DFT results

Crystal  Space group  Case  Method  Calculated electronic band gap [eV]
WF$_{3}$  C2/m  +0.8% equibiaxial strain in (001)  optB88-vdW  0.57